Simulation summary

* InGaZnO₄ (amorphous, low density, 4.75 g/cm³), O atom (bonded to 1 Ga and 2 Zn; 3.67 Å from the defect) at interstitial H (charge -1; as a hydroxyl; nearest metals Zn at 2.5 Å, In at 2.9 Å, Ga at 3.3 Å, Ga at 3.4 Å and Zn at 3.6 Å): HSE06 on r²SCAN geometries (remark: such values missed their lab check; a learned potential made the glass; it may ionize in a larger cell; metals trap two of the electrons, and in HSE06 such forms are almost never as stable as charge +1) ¹⁷O C_Q 4.68 MHz
* Ru₇B₃ in P6₃mc, hexagonal, relaxed using the r2SCAN functional: LAK + Boltzmann transport with a constant mean free path (remark: the same calculation in r2SCAN missed its lab check) apparent Hall density at T = 295 K based on the magnitude of the average RH 2.55 ×10²² cm⁻³, μH/λ at 295 K (mean free path λ in nm) 1.62 cm² V⁻¹ s⁻¹
* amorphous oxide with a metal composition of In:Ga:Zn = 1:2:1, O atom (bonded to 1 Ga and 2 Zn at 1.84 to 1.95 Å), pristine, quenched model 1: LAK on r²SCAN geometries (remark: such values missed their lab check; a learned potential made the glass) ¹⁷O C_Q 5.26 MHz
* wurtzite aluminium nitride, Hᵢ defect, total magnetic moment 0 μB for q = +1 and 1 μB for q = 0, metastable configuration at q = +1: HSE06 hybrid DFT (remark: one charge is never the lowest (negative U); such energies were too low in their lab check) vertical photoionization energy for electron emission from charge state 0 5.20 eV, vertical transition energy for radiative hole capture, initial charge state 0 0.40 eV
* gaseous TiF4(thf)⁺, doublet, in loosely held pieces, cation of: tetrafluoro(tetrahydrofuran)titanium: ωB97X-D3(BJ) minimum Ti-F distance 1.727 Å, d(Ti–O) 4.131 Å
* amorphous indium zinc oxide with an atomic In:Zn ratio of 1:1, O atom (bonded to 3 In and 1 Zn; 3.65 Å from the defect) at an O vacancy (charge +2; the missing O was bonded to 4 In; nearest metals In at 2.1 Å, In at 2.3 Å, In at 2.6 Å, In at 2.7 Å and Zn at 3.0 Å): LAK on r²SCAN geometries (remark: such values missed their lab check; a learned potential made the glass; includes a lasting rearrangement of the glass; the sign means little, as η is near 1) ¹⁷O C_Q 2.24 MHz
* CCO* → C2* + O* on Cu(111): harmonic transition-state theory on optB88-vdW//rev-vdW-DF2 (remark: the same calculation in rev-vdW-DF2 missed its lab check on barriers) log10(kf/s⁻¹) at 200 °C -20.0, log10(kf/s⁻¹) at 300 °C -14.4, log10(kf/s⁻¹) at 400 °C -10.5, log10(k_rev/s⁻¹) at 300 °C, per site at unit coverages -0.2
* Ruddlesden–Popper (RP) compound Sr₄Ti₃O₁₀, (001) film clamped to the lattice of SrVO3, space group Cmce: r²SCAN+rVV10 (remark: not checked against measurements) ΔE_strain relative to the unstrained structure 160.8 meV per formula unit, ½(σ11 + σ22) in the film plane (positive when tensile) -6.4 GPa, biaxial misfit strain (+ tensile, − compressive) -1.93 %